crystal	symmetry	system	functional	DOS within ~0.4 eV of EF [states/eV per atom]
Al₃Ir₁₄Pt	Pm	dopants on nearby sites	r²SCAN+SOC	0.805